We ran SG4 on trigonal sodium lithium iridium hydride NaLi<sub>2</sub>IrH<sub>6</sub> (space group P-3m1, No. 164) (remark: doubtful) and found that its m<sub>h</sub>* (harmonic average over directions) is 2.188 mₑ.